Relaxed structures from a DFT study of Ni on Ga's site at the Ga core of the 30° Shockley partial in GaAs (F-43m)

They can include metastable forms and reference structures, such as a clean host or a free molecule. Learned potentials proposed many of the starting structures, and made any amorphous part.

The defect in the perfect supercell (As288Ga287Ni, charge +1, net moment 2 μB), relaxed in r2SCAN:
576
Lattice="20.8284 -19.6372 0 20.8284 19.6372 0 0 0 16.0337" pbc="T T T"
As 20.828 -17.182 0.001
Ga 23.143 -16.364 0.001
As 16.2 -13.911 0
As 23.143 -13.909 0.001
Ga 18.515 -13.092 0.001
Ga 25.458 -13.091 0.001
As 11.571 -10.638 0.001
As 18.514 -10.636 0.001
As 25.458 -10.636 0.001
Ga 13.885 -9.82 0.001
Ga 20.829 -9.818 0.001
Ga 27.772 -9.818 0
As 13.886 -7.364 0.001
As 20.83 -7.363 0.001
Ga 9.256 -6.548 0.001
Ga 16.2 -6.546 0.001
Ga 23.145 -6.545 0.001
As 9.256 -4.091 0.001
As 16.2 -4.089 0.001
As 23.143 -4.09 0.001
Ga 4.628 -3.273 0.001
Ga 11.57 -3.274 0.001
Ga 18.514 -3.271 0.001
Ga 25.458 -3.274 0
As 4.628 -0.818 0.001
As 11.571 -0.817 0.001
As 18.513 -0.815 0.001
As 25.457 -0.819 0.001
As 39.342 -0.819 0.001
Ga 0 0 0
Ga 6.942 0 0.001
Ga 13.884 0.001 0.001
Ga 20.828 0.001 0.001
Ga 27.771 -0.003 0
Ga 34.714 -0.006 0
As 6.942 2.456 0.001
As 13.884 2.458 0
As 20.827 2.457 0.001
As 27.771 2.453 0.001
As 34.715 2.452 0
Ga 9.256 3.274 0.001
Ga 16.198 3.276 0.001
Ga 23.142 3.273 0.001
Ga 30.085 3.267 0.001
Ga 37.029 3.27 0.001
As 9.257 5.731 0.001
As 16.198 5.734 -0.001
As 23.141 5.728 0.001
As 30.086 5.724 0.001
Ga 11.569 6.55 0
Ga 18.513 6.549 0.001
Ga 25.456 6.545 0.001
Ga 32.399 6.543 0.001
As 18.511 9.004 0
As 25.456 9 0.001
Ga 20.826 9.82 0.001
Ga 27.77 9.816 0.001
As 20.824 12.274 -0.001
As 27.77 12.272 0.001
Ga 23.14 13.092 0.001
As 23.141 15.546 0
Ga 18.512 16.363 -0.001
Ga 19.672 -16.364 2.005
As 19.672 -13.909 2.005
As 26.613 -13.91 2.005
Ga 15.043 -13.093 2.005
Ga 21.986 -13.091 2.005
As 15.043 -10.637 2.005
As 21.987 -10.636 2.005
As 28.929 -10.636 2.005
Ga 10.413 -9.821 2.005
Ga 17.357 -9.819 2.005
Ga 24.301 -9.818 2.005
As 10.414 -7.365 2.005
As 17.358 -7.363 2.005
As 24.306 -7.363 2.003
As 31.246 -7.362 2
Ga 33.564 -6.554 1.978
Ga 12.728 -6.547 2.005
Ga 19.672 -6.544 2.006
Ga 26.623 -6.546 2.002
As 5.785 -4.092 2.005
As 12.728 -4.09 2.005
As 19.671 -4.089 2.005
As 26.617 -4.092 2.003
As 33.558 -4.096 2.001
Ga 8.098 -3.274 2.005
Ga 15.042 -3.272 2.005
Ga 21.986 -3.272 2.005
Ga 28.931 -3.278 2.003
Ga 35.87 -3.276 2.002
As 1.156 -0.818 2.005
As 8.099 -0.818 2.005
As 15.042 -0.816 2.005
As 21.985 -0.817 2.005
As 28.93 -0.822 2.003
As 35.872 -0.82 2.004
Ga 3.47 0 2.005
Ga 10.412 0 2.005
Ga 17.355 0.003 2.005
Ga 24.3 0 2.005
Ga 31.245 -0.014 2.002
Ga 38.185 0 2.005
As 31.246 2.446 2.001
As 3.471 2.454 2.005
As 10.413 2.456 2.005
As 17.355 2.459 2.005
As 24.299 2.455 2.005
As 38.186 2.455 2.005
Ga 5.784 3.272 2.005
Ga 12.726 3.275 2.004
Ga 19.67 3.275 2.005
Ga 26.613 3.271 2.005
Ga 33.557 3.268 2.005
As 12.726 5.732 2.004
As 19.669 5.73 2.005
As 26.613 5.726 2.005
As 33.557 5.725 2.004
Ga 8.098 6.546 2.006
Ga 21.984 6.547 2.005
Ga 28.928 6.542 2.005
Ga 15.036 6.555 1.999
As 15.036 9.016 1.998
As 21.983 9.002 2.005
As 28.928 8.998 2.005
Ga 10.414 9.82 2.003
Ga 17.352 9.823 2.003
Ga 24.298 9.818 2.005
As 17.344 12.276 1.998
As 24.297 12.273 2.005
Ga 19.662 13.094 2
Ga 26.612 13.09 2.005
As 19.669 15.547 2.004
Ga 21.984 16.364 2.004
As 20.828 -17.182 4.009
Ga 23.142 -16.364 4.009
As 16.201 -13.909 4.009
As 23.142 -13.909 4.009
Ga 18.515 -13.091 4.009
Ga 25.456 -13.092 4.01
As 11.572 -10.638 4.009
As 18.515 -10.635 4.009
As 25.457 -10.637 4.009
Ga 13.886 -9.82 4.009
Ga 20.829 -9.818 4.01
Ga 27.771 -9.82 4.009
As 13.886 -7.364 4.009
As 20.832 -7.362 4.008
As 27.774 -7.365 4.008
Ga 9.255 -6.548 4.01
Ga 16.201 -6.545 4.01
Ga 23.147 -6.545 4.008
Ga 30.088 -6.548 4.007
As 9.256 -4.092 4.009
As 16.2 -4.089 4.009
As 23.144 -4.091 4.008
As 30.087 -4.093 4.008
As 37.027 -4.09 4.008
Ga 4.627 -3.274 4.009
Ga 11.57 -3.273 4.009
Ga 18.514 -3.271 4.01
Ga 25.459 -3.274 4.009
Ga 32.401 -3.278 4.007
As 4.627 -0.819 4.009
As 11.57 -0.817 4.009
As 18.513 -0.814 4.01
As 25.458 -0.819 4.008
As 32.403 -0.822 4.008
As 39.342 -0.818 4.009
Ga -0.001 0 4.009
Ga 6.941 -0.001 4.009
Ga 13.884 0.001 4.009
Ga 20.828 0.002 4.01
Ga 27.772 -0.004 4.008
Ga 34.716 -0.002 4.008
As 6.942 2.454 4.009
As 13.883 2.458 4.009
As 20.827 2.457 4.009
As 27.772 2.452 4.008
As 34.715 2.454 4.009
Ga 9.255 3.273 4.01
Ga 16.196 3.279 4.007
Ga 23.142 3.273 4.01
Ga 30.087 3.265 4.008
Ga 37.029 3.273 4.009
As 9.256 5.728 4.009
As 16.195 5.737 4.006
As 23.141 5.728 4.01
As 30.087 5.722 4.008
Ga 11.569 6.548 4.01
Ga 18.511 6.549 4.008
Ga 25.456 6.545 4.01
Ga 32.4 6.543 4.009
As 11.57 9.002 4.008
As 18.51 9.004 4.008
As 25.455 9 4.009
Ga 13.883 9.822 4.008
Ga 20.825 9.821 4.008
Ga 27.77 9.816 4.01
As 13.884 12.275 4.002
As 20.821 12.275 4.006
As 27.769 12.271 4.009
Ga 16.196 13.092 4.008
Ga 23.137 13.092 4.008
As 23.14 15.546 4.008
Ga 18.512 16.365 4.009
Ga 19.672 -16.364 6.013
As 19.672 -13.909 6.013
As 26.613 -13.91 6.013
Ga 15.044 -13.092 6.013
Ga 21.986 -13.091 6.014
As 15.044 -10.636 6.013
As 21.986 -10.636 6.013
As 28.928 -10.637 6.013
Ga 10.414 -9.821 6.013
Ga 17.358 -9.818 6.014
Ga 24.3 -9.819 6.014
As 10.414 -7.365 6.013
As 17.359 -7.362 6.013
As 24.302 -7.364 6.013
As 31.243 -7.364 6.013
Ga 12.728 -6.547 6.013
Ga 19.674 -6.544 6.014
Ga 26.616 -6.547 6.014
Ga 33.554 -6.545 6.013
As 5.784 -4.092 6.013
As 12.728 -4.09 6.013
As 19.672 -4.089 6.013
As 26.616 -4.092 6.013
As 33.558 -4.091 6.013
Ga 8.098 -3.274 6.013
Ga 15.042 -3.272 6.013
Ga 21.987 -3.272 6.014
Ga 28.929 -3.276 6.013
Ga 35.872 -3.274 6.013
As 1.156 -0.818 6.013
As 8.099 -0.819 6.013
As 15.041 -0.815 6.013
As 21.986 -0.817 6.013
As 28.93 -0.821 6.013
As 35.872 -0.818 6.013
Ga 3.47 0 6.013
Ga 10.412 0 6.013
Ga 17.355 0.005 6.014
Ga 24.301 -0.001 6.013
Ga 31.244 -0.004 6.013
Ga 38.186 0 6.013
As 3.471 2.455 6.013
As 10.412 2.455 6.013
As 17.353 2.463 6.013
As 24.3 2.454 6.013
As 31.245 2.451 6.013
As 38.186 2.455 6.013
Ga 5.784 3.272 6.013
Ga 12.726 3.274 6.013
Ga 19.669 3.276 6.014
Ga 26.615 3.27 6.013
Ga 33.558 3.271 6.013
As 12.726 5.73 6.013
As 19.668 5.731 6.013
As 26.614 5.725 6.013
As 33.558 5.727 6.013
Ga 8.098 6.545 6.014
Ga 15.039 6.549 6.014
Ga 21.983 6.548 6.014
Ga 28.929 6.54 6.013
As 15.04 9.005 6.014
As 21.982 9.002 6.013
As 28.929 8.996 6.013
Ga 10.413 9.817 6.013
Ga 17.354 9.821 6.013
Ga 24.297 9.819 6.014
As 17.353 12.275 6.013
As 24.294 12.273 6.013
Ga 19.667 13.093 6.013
Ga 26.61 13.09 6.013
As 19.67 15.548 6.013
Ga 21.984 16.365 6.013
As 20.828 -17.182 8.017
Ga 23.142 -16.364 8.018
As 16.201 -13.909 8.017
As 23.143 -13.909 8.018
Ga 18.515 -13.091 8.018
Ga 25.456 -13.092 8.018
As 11.572 -10.638 8.018
As 18.515 -10.635 8.018
As 25.457 -10.637 8.018
Ga 13.886 -9.82 8.018
Ga 20.83 -9.818 8.018
Ga 27.771 -9.82 8.018
As 13.886 -7.363 8.017
As 20.832 -7.362 8.018
As 27.774 -7.365 8.018
Ga 9.255 -6.548 8.017
Ga 16.201 -6.545 8.018
Ga 23.147 -6.545 8.019
Ga 30.088 -6.547 8.02
As 9.256 -4.092 8.017
As 16.2 -4.089 8.017
As 23.144 -4.09 8.018
As 30.087 -4.093 8.018
As 37.027 -4.09 8.018
Ga 4.627 -3.273 8.018
Ga 11.57 -3.273 8.018
Ga 18.514 -3.27 8.018
Ga 25.459 -3.274 8.018
Ga 32.401 -3.277 8.018
As 4.628 -0.819 8.017
As 11.57 -0.817 8.017
As 18.513 -0.814 8.017
As 25.458 -0.819 8.018
As 32.402 -0.821 8.018
As 39.342 -0.817 8.017
Ga 0 0.001 8.017
Ga 6.941 -0.001 8.017
Ga 13.884 0.001 8.018
Ga 20.828 0.002 8.018
Ga 27.772 -0.003 8.018
Ga 34.715 -0.002 8.018
As 6.942 2.455 8.017
As 13.884 2.458 8.018
As 20.827 2.457 8.017
As 27.772 2.452 8.018
As 34.715 2.454 8.017
Ga 9.255 3.273 8.017
Ga 16.196 3.279 8.02
Ga 23.142 3.273 8.017
Ga 30.087 3.266 8.019
Ga 37.029 3.273 8.017
As 9.256 5.728 8.018
As 16.195 5.737 8.021
As 23.141 5.728 8.017
As 30.087 5.723 8.019
Ga 11.569 6.548 8.017
Ga 18.511 6.549 8.019
Ga 25.456 6.545 8.017
Ga 32.4 6.543 8.018
As 11.57 9.002 8.018
As 18.51 9.004 8.019
As 25.455 9 8.017
Ga 13.882 9.822 8.02
Ga 20.825 9.821 8.019
Ga 27.77 9.816 8.017
As 13.883 12.276 8.024
As 20.821 12.275 8.02
As 27.769 12.271 8.017
Ga 16.196 13.092 8.019
Ga 23.137 13.092 8.019
As 23.141 15.546 8.017
Ga 18.512 16.365 8.017
Ga 19.672 -16.364 10.022
As 19.672 -13.908 10.022
As 26.614 -13.909 10.022
Ga 15.043 -13.093 10.022
Ga 21.987 -13.091 10.022
As 15.043 -10.637 10.022
As 21.987 -10.635 10.022
As 28.929 -10.636 10.022
Ga 10.414 -9.821 10.022
Ga 17.358 -9.819 10.022
Ga 24.302 -9.818 10.022
As 10.414 -7.365 10.021
As 17.358 -7.363 10.022
As 24.306 -7.363 10.024
As 31.246 -7.361 10.026
Ga 33.563 -6.552 10.049
Ga 12.728 -6.547 10.022
Ga 19.673 -6.544 10.022
Ga 26.623 -6.546 10.025
As 5.785 -4.092 10.021
As 12.728 -4.09 10.021
As 19.672 -4.089 10.021
As 26.617 -4.092 10.023
As 33.557 -4.094 10.024
Ga 8.099 -3.274 10.022
Ga 15.042 -3.272 10.022
Ga 21.986 -3.272 10.022
Ga 28.931 -3.277 10.024
Ga 35.87 -3.275 10.024
As 1.156 -0.818 10.021
As 8.099 -0.818 10.021
As 15.042 -0.816 10.022
As 21.986 -0.817 10.021
As 28.93 -0.822 10.023
As 35.872 -0.819 10.021
Ga 3.471 0 10.022
Ga 10.413 0 10.022
Ga 17.356 0.003 10.022
Ga 24.3 0 10.022
Ga 31.245 -0.013 10.024
Ga 38.185 0 10.021
As 31.246 2.447 10.025
As 3.471 2.455 10.022
As 10.413 2.457 10.022
As 17.355 2.459 10.022
As 24.299 2.455 10.021
As 38.186 2.455 10.021
Ga 5.785 3.273 10.022
Ga 12.726 3.275 10.023
Ga 19.671 3.275 10.022
Ga 26.614 3.271 10.022
Ga 33.557 3.269 10.022
As 12.726 5.733 10.023
As 19.67 5.73 10.022
As 26.613 5.726 10.021
As 33.557 5.725 10.022
Ga 8.098 6.547 10.021
Ga 21.984 6.547 10.022
Ga 28.928 6.542 10.022
Ga 15.036 6.556 10.028
As 15.035 9.017 10.03
As 21.984 9.002 10.021
As 28.928 8.998 10.022
Ga 10.414 9.821 10.024
Ga 17.352 9.823 10.024
Ga 24.298 9.818 10.022
As 17.344 12.277 10.028
As 24.297 12.273 10.021
Ga 19.662 13.094 10.027
Ga 26.612 13.09 10.022
As 19.669 15.548 10.022
Ga 21.984 16.365 10.022
As 20.828 -17.182 12.026
Ga 23.143 -16.364 12.026
As 16.2 -13.911 12.026
As 23.143 -13.909 12.026
Ga 18.515 -13.092 12.026
Ga 25.458 -13.091 12.026
As 11.571 -10.638 12.026
As 18.515 -10.636 12.026
As 25.458 -10.636 12.027
Ga 13.885 -9.82 12.026
Ga 20.829 -9.818 12.026
Ga 27.773 -9.818 12.027
As 13.886 -7.364 12.026
As 20.83 -7.363 12.026
As 27.783 -7.364 12.032
Ga 30.108 -6.554 12.047
Ga 9.256 -6.547 12.026
Ga 16.2 -6.545 12.026
Ga 23.145 -6.545 12.027
As 9.256 -4.091 12.026
As 16.2 -4.089 12.026
As 23.143 -4.09 12.026
As 30.091 -4.097 12.028
As 37.026 -4.092 12.028
Ga 4.628 -3.273 12.026
Ga 11.57 -3.274 12.026
Ga 18.514 -3.271 12.026
Ga 25.458 -3.274 12.027
Ga 32.411 -3.298 12.043
As 4.628 -0.818 12.025
As 11.571 -0.817 12.026
As 18.514 -0.815 12.026
As 25.457 -0.819 12.026
As 32.405 -0.832 12.032
As 39.342 -0.818 12.025
Ga 0 0 12.026
Ga 6.942 0 12.026
Ga 13.884 0.001 12.026
Ga 20.828 0.001 12.026
Ga 27.771 -0.003 12.027
Ga 34.714 -0.006 12.026
As 6.943 2.456 12.026
As 13.884 2.458 12.026
As 20.828 2.457 12.026
As 27.771 2.453 12.026
As 34.715 2.452 12.026
Ga 9.256 3.274 12.026
Ga 16.198 3.277 12.026
Ga 23.142 3.273 12.026
Ga 30.086 3.267 12.026
Ga 37.029 3.27 12.026
As 9.257 5.731 12.026
As 16.198 5.734 12.027
As 23.142 5.728 12.026
As 30.086 5.724 12.026
Ga 18.513 6.549 12.026
Ga 25.456 6.545 12.026
Ga 32.4 6.543 12.026
Ga 11.569 6.55 12.027
As 11.571 9.009 12.029
As 18.512 9.004 12.026
As 25.456 9 12.026
Ga 20.826 9.82 12.026
Ga 27.77 9.816 12.026
Ga 13.875 9.851 12.038
As 20.825 12.274 12.026
As 27.77 12.272 12.026
Ga 16.168 13.088 12.036
Ga 23.14 13.092 12.026
As 23.142 15.547 12.025
Ga 18.512 16.364 12.026
As 13.833 12.317 12.113
Ga 19.67 -16.367 14.03
As 19.67 -13.911 14.03
As 26.617 -13.905 14.03
Ga 15.043 -13.093 14.03
Ga 21.985 -13.092 14.031
As 15.043 -10.637 14.03
As 21.985 -10.637 14.03
As 28.935 -10.626 14.03
Ga 10.413 -9.821 14.03
Ga 17.357 -9.819 14.031
Ga 24.3 -9.819 14.031
Ga 31.25 -9.791 14.031
As 10.414 -7.365 14.03
As 17.358 -7.363 14.03
As 24.302 -7.364 14.03
As 31.344 -7.328 14.03
Ga 12.728 -6.547 14.03
Ga 19.672 -6.545 14.031
Ga 26.618 -6.548 14.031
Ni 33.554 -6.541 14.031
As 33.561 -4.193 14.028
As 5.785 -4.092 14.03
As 12.728 -4.09 14.03
As 19.671 -4.089 14.03
As 26.616 -4.092 14.03
Ga 8.099 -3.274 14.03
Ga 15.042 -3.273 14.03
Ga 21.986 -3.272 14.031
Ga 28.932 -3.278 14.03
Ga 35.851 -3.294 14.03
As 1.157 -0.817 14.03
As 8.099 -0.818 14.03
As 15.042 -0.816 14.03
As 21.985 -0.817 14.03
As 28.929 -0.822 14.03
As 35.865 -0.828 14.03
Ga 3.472 0.001 14.03
Ga 10.413 0 14.03
Ga 17.356 0.002 14.03
Ga 24.3 0 14.03
Ga 31.244 -0.008 14.03
Ga 38.183 -0.009 14.03
As 31.244 2.45 14.03
As 38.183 2.45 14.03
As 3.473 2.457 14.03
As 10.413 2.457 14.03
As 17.356 2.459 14.03
As 24.299 2.455 14.03
Ga 5.787 3.275 14.03
Ga 12.726 3.274 14.03
Ga 19.671 3.275 14.03
Ga 26.613 3.271 14.03
Ga 33.557 3.269 14.03
As 12.727 5.733 14.03
As 19.67 5.73 14.03
As 26.613 5.726 14.03
As 33.557 5.726 14.03
Ga 21.984 6.547 14.03
Ga 28.928 6.542 14.03
Ga 8.105 6.551 14.031
Ga 15.039 6.552 14.03
As 15.038 9.011 14.03
As 21.984 9.002 14.03
As 28.928 8.998 14.03
Ga 17.352 9.824 14.03
Ga 24.298 9.818 14.03
As 17.349 12.278 14.03
As 24.297 12.273 14.03
Ga 19.666 13.093 14.03
Ga 26.612 13.09 14.03
As 19.67 15.547 14.03
Ga 21.985 16.365 14.03
As 13.834 12.314 15.946
As 27.784 -7.364 16.029
Ga 30.109 -6.555 16.014
As 30.091 -4.097 16.031
As 37.025 -4.093 16.031
Ga 32.412 -3.3 16.015
As 32.405 -0.834 16.027
As 11.571 9.009 16.031
Ga 13.876 9.85 16.025
Ga 16.168 13.087 16.025
